DFT results

the gas-phase dissociative electron attachment e⁻ + VMe4 → VMe3⁻ + CH3 / ωB97M-V//ωB97X-D3(BJ) (remark: not checked against measurements) / thermochemical threshold energy at 0 K 1.05 eV